Task: estimate the HISS result for germanium at the cadmium position in zinc-blende cadmium(II) telluride (F4̄3m, no. 216) (M_tot = 1 μ_B at q = +1, M_tot = 0 μ_B at q = 0).
Answer: configuration-coordinate difference ΔQ between the q = +1 and q = 0 equilibrium geometries 3.91 amu^½ Å and max. atomic displacement, +1/0 0.14 Å

Q: What does DD-r2SCAN give for a pair made of copper at an interstitial site and boron at the silicon position in quartz (silicon(IV) oxide) (P3₂21, no. 154) (M_tot = 0 μ_B at q = 0, M_tot = 1 μ_B at q = -1) (remark: one charge is never the lowest (negative U))?
A: The configuration-coordinate difference ΔQ between the q = 0 and q = -1 equilibrium geometries is 5.15 amu^½ Å and the max. atomic displacement, 0/-1 is 0.53 Å.

Task: estimate the r2SCAN result for a pair made of hydrogen at an interstitial site and zinc at the aluminum position in wurtzite aluminium nitride (P6₃mc, no. 186) (M_tot = 1 μ_B at q = +1, M_tot = 0 μ_B at q = 0) (remark: one charge would lose its carrier to a band).
Answer: configuration-coordinate difference ΔQ between the q = +1 and q = 0 equilibrium geometries 0.92 amu^½ Å and max. atomic displacement, +1/0 0.08 Å

Q: What does HSE06 give for a pair made of a vacant gallium site and magnesium at the gallium position in hexagonal gallium mononitride (M_tot = 2 μ_B at q = -2, M_tot = 1 μ_B at q = -3) (remark: the pair isn't bound at some charges)?
A: The configuration-coordinate difference ΔQ between the q = -2 and q = -3 equilibrium geometries is 1.73 amu^½ Å and the max. atomic displacement, -2/-3 is 0.12 Å.

Q: What does r2SCAN give for a pair made of a vacant oxygen site and fluorine at the oxygen position in corundum (aluminum(III) oxide) (N↑ − N↓ equivalent to 0 μB at q = +1 and 1 μB at q = 0, higher-lying local minimum at q = +1)?
A: The configuration-coordinate difference ΔQ between the q = +1 and q = 0 equilibrium geometries is 2.86 amu^½ Å and the max. atomic displacement, +1/0 is 0.42 Å.

Q: What does r2SCAN give for tungsten at the hafnium position in hafnium(IV) oxide (Pca2₁, no. 29) (M_tot = 1 μ_B at q = -5, M_tot = 0 μ_B at q = -6) (remark: one charge is never the lowest (negative U); the same atoms are lower as another defect; an unsure charge correction; one charge would lose its carrier to a band)?
A: The configuration-coordinate difference ΔQ between the q = -5 and q = -6 equilibrium geometries is 7.56 amu^½ Å and the max. atomic displacement, -5/-6 is 0.52 Å.

Task: estimate the DD-r2SCAN result for a pair made of a vacant silicon site and chlorine at the carbon position in 4H-carborundum (P6₃mc, no. 186) (at the h site of Si and the k site of C, spin moment 1 μB in charge state +2 and 2 μB in charge state +1) (remark: the spin is unsure; may be a broken-symmetry spin state).
Answer: configuration-coordinate difference ΔQ between the q = +2 and q = +1 equilibrium geometries 0.87 amu^½ Å and max. atomic displacement, +2/+1 0.12 Å

Task: estimate the HSE06 result for Si on Ga's site next to a vacancy of In in InGaZnO4 (P2/m) (with its cations ordered, on the In site with 6 O neighbours at a mean 2.19 Å, net spin 2 μB at charge 0 and 1 μB at charge -1) (remark: one charge is never the lowest (negative U); the same atoms are lower as another defect).
Answer: configuration-coordinate difference ΔQ between the q = 0 and q = -1 equilibrium geometries 2.89 amu^½ Å and max. atomic displacement, 0/-1 0.18 Å

Task: estimate the r2SCAN result for vanadium (V, which isn't a vacancy) on B's site in BN (F-43m) (net spin 2 μB at charge 0 and 3 μB at charge -1).
Answer: configuration-coordinate difference ΔQ between the q = 0 and q = -1 equilibrium geometries 0.73 amu^½ Å and max. atomic displacement, 0/-1 0.09 Å

Q: What does r2SCAN give for a vacancy of Ge in rutile GeO2 (P42/mnm) (net spin 2 μB at charge 0 and 1 μB at charge -1) (remark: the same atoms are lower as another defect; the spin is unsure)?
A: The configuration-coordinate difference ΔQ between the q = 0 and q = -1 equilibrium geometries is 1.82 amu^½ Å and the max. atomic displacement, 0/-1 is 0.13 Å.

Q: What does HISS give for sulfur at the oxygen position in hafnium zirconate (Pc, no. 7) (O position, neighbour shell 1 Hf + 2 Zr averaging 2.11 Å, spin moment 0 μB at q = 0, 1 μB at q = -1, metastable at q = 0)?
A: The configuration-coordinate difference ΔQ between the q = 0 and q = -1 equilibrium geometries is 1.72 amu^½ Å and the max. atomic displacement, 0/-1 is 0.16 Å.

Q: What does HISS give for carbon at the silicon position in beta-trisilicon tetranitride (M_tot = 0 μ_B at q = -2, M_tot = 1 μ_B at q = -3) (remark: one charge is never the lowest (negative U))?
A: The configuration-coordinate difference ΔQ between the q = -2 and q = -3 equilibrium geometries is 5.60 amu^½ Å and the max. atomic displacement, -2/-3 is 0.89 Å.

Q: What does HSE06 give for a C-site vacancy close to the SiO₂/4H-SiC interface, model 3 with SiO₂ on both polar faces (interface 1: SiO₂ on Si-face 4H-SiC(0001), depth in SiC: 1.2 Å, nearest neighbors of site: 4 Si) (remark: one site in one model; the defect moves or rebonds away from this site; this method missed its lab check; includes rebonding)?
A: The configuration-coordinate difference ΔQ between the +2 and 0 charge states is 10.6 amu^½ Å.

Task: estimate the r2SCAN result for a vacant aluminum site in zinc-blende aluminium arsenide (F4̄3m, no. 216) (M_tot = 3 μ_B at q = 0, M_tot = 2 μ_B at q = -1) (remark: the spin is unsure).
Answer: configuration-coordinate difference ΔQ between the q = 0 and q = -1 equilibrium geometries 3.20 amu^½ Å and max. atomic displacement, 0/-1 0.19 Å

Task: estimate the HSE06 result for the H interstitial at SiO₂/polar GaN interfaces (1.6 Å into the amorphous SiO2 from interface 1, the Ga face, (0001), of GaN against SiO2, bonded to 1 O at charge +1, bonded to 1 Ga at charge -1) (remark: one site in one model; a metastable level; the H stays a proton, with its electrons on the stack's own atoms; this method missed its lab check; includes rebonding).
Answer: configuration-coordinate difference ΔQ between the 0 and -1 charge states 4.4 amu^½ Å

Q: What does r2SCAN give for carbon at the oxygen position in magnesium monoxide (Fm3̄m, no. 225) (M_tot = 1 μ_B at q = +5, M_tot = 0 μ_B at q = +4) (remark: it has rearranged away from the named sites; one charge is never the lowest (negative U); an unsure charge correction; one charge would lose its carrier to a band)?
A: The configuration-coordinate difference ΔQ between the q = +5 and q = +4 equilibrium geometries is 1.33 amu^½ Å and the max. atomic displacement, +5/+4 is 0.15 Å.